First-principles data

When a t-HfO$_{2}$ (100) slab in vacuum (P42/nmc, 8 cation layers) (indices referred to a 3.6 × 3.6 × 5.2 Å cell, in-plane lattice parameters optimized, as-cut areas used, clean surfaces) is calculated with one-shot HSE06 on r²SCAN+rVV10 orbitals and geometries (remark: not checked against measurements; the film left that phase as it relaxed, and what it became depends on the search), the surface excess energy per unit area relative to the parent crystal, averaged over both sides is 0.690 J/m2 and the ΔE$_{tot}$ w.r.t. the bulk P21/c phase is 353.3 meV per cation.
We ran r²SCAN+rVV10 on a polar o-phase (Pca21) ZrO$_{2}$ (111) film with 5 layers of metal ions and vacuum on both sides (bulk P ∥ c, 1×2 cell, 3 × [OH⁻(ads) on the +P face, H⁺(ads) on the −P face] per 92 Å² cell) (remark: not checked against measurements; includes the effect of the field from its faces' net charge) and found that its slab energy in excess of the bulk crystal and free H$_{2}$O at 0 K, divided by the total area of both surfaces is 1.043 J/m2, its E$_{rel}$ w.r.t. monoclinic P21/c bulk and H$_{2}$O(g) at 0 K is 332.6 meV per cation and its reaction energy ΔE per +/− charge pair deposited on the surfaces of the adsorbate-free slab, with H$_{2}$O as reactant (negative if downhill) is -2.080 eV.
When a Pbcn Hf$_{0.5}$Zr$_{0.5}$O$_{2}$ (100) slab in vacuum (6 cation layers) (bare slab biaxially strained by -3%, Hf and Zr on alternating cation planes, indices based on a 4.9 × 5.7 × 5.2 Å unit cell) is calculated with r²SCAN+rVV10 (remark: not checked against measurements; the film left that phase as it relaxed, and what it became depends on the search), the slab excess energy over the equally strained bulk, divided by the combined area of both faces is 1.678 J/m2, the formation energy from unstrained monoclinic (P21/c) bulk is 642.6 meV per cation and the magnitude of the vacuum potential step across the slab is 0.00 eV.